Simulation summary

Within GGA-PBE, MnTcO$_{3}$ in R-3, no. 148 is found to have a self-consistent anisotropy field in PBE of 11.5 T, a self-consistent magnetic hardness κ in PBE of 3.74, a self-consistent bound on the energy product in PBE of 34 kJ/m³ and a magnetisation μ0M in PBE of 0.41 T.